β-Al₀.₅In₀.₂₅Ga₁.₂₅O₃–β-Ga₁.₅Al₀.₅O₃ heterointerface, coherently strained to (010)-oriented β-Al₁.₅In₀.₅O₃ by a dielectric-dependent hybrid + SOC -> conduction band offset ΔE_c (positive if lower in the first layer) 0.245 eV, calculated band gap of the first layer 5.165 eV, calculated band gap of the second layer 5.468 eV
β-Al₁.₂₅In₀.₂₅Ga₀.₅O₃–β-Ga₂O₃ heterointerface, coherently strained to (010)-oriented β-Al₀.₂₅Ga₁.₇₅O₃ by a dielectric-dependent hybrid + SOC (remark: this method failed a lab check: barrier for holes) -> valence band offset ΔE_v (positive if lower in the second layer) -0.112 eV
tetragonal MoSi₂ (101) grown on trigonal Se (10-10) by r2SCAN+rVV10 (remark: this method failed a lab check: work of separation) -> separation work 1.73 J/m²
Li as an interstitial at the interface of Si0.75Ge0.25 on Si(001), 1.69×10¹⁴ per cm² by HSE06 (remark: the alloy is an ordered stand-in) -> solute segregation energy ΔE_seg referenced to a bulk-like site in Si -0.07 eV, impurity segregation energy (interface minus bulk Si₀.₇₅Ge₀.₂₅) 0.01 eV, ΔE for impurity transfer (bulk Si → bulk Si₀.₇₅Ge₀.₂₅) -0.08 eV
ZrO₂ covered by IrOs by r²SCAN (remark: a learned potential made the glass) -> workfunction of the detached gate metal 4.993 eV, unrelaxed W_sep 2.277 J/m²
SrGe0.5Hf0.5O3–PbTi0.5Zr0.5O3 heterointerface, coherently strained to (001)-oriented SrGe0.5Hf0.5O3 by a dielectric-dependent hybrid + SOC (remark: this method failed a lab check: barrier for electrons) -> conduction band offset ΔE_c (positive if lower in the first layer) -2.735 eV
Fm-3m KH(100) on Pmc21 AlInN2(100) [wurtzite (11-20)] by r2SCAN+rVV10 -> separation work 1.33 J/m², shortest nearest-neighbour distance across the interface 2.08 Å, interfacial dipole shift -4.00 eV
Cu(111) on ZrO2-ended BaZrO3(001) (cubic perovskite structure) by r2SCAN+rVV10 -> equilibrium interface separation d_eq 2.35 Å